First-principles data

compound	system	theory	effective coordination number of O	mean bond length of O [Å]
Mg-doped tetragonal (P42/nmc) Hf0.25Zr0.75O2 with Mg on 6.25% of cation sites and compensating vacancies on 3.12% of O sites	zero stress, one Zr23Hf7Mg2O62 special quasirandom structure (SQS)	r2SCAN+rVV10	3.4	2.144
Al/Ta co-substituted Pca2₁ ZrO2 (Al on 6.25% of cation sites, Ta on 6.25% of cation sites)	film constrained in plane to the (001) net of the polar phase, biaxially strained by +2%, own lowest-energy orientation, alloy modeled by one Zr28Al2Ta2O64 SQS	r2SCAN+rVV10	3.1	2.114